Q: What does PET-OMAD-S+D3(BJ) (machine-learned potential) give for ZnIr2B2 (#139) (-1.2% equibiaxial strain in (001))?
A: The lowest Γ-point phonon frequency excluding acoustic modes (imaginary reported as negative) is 137.6 cm^-1.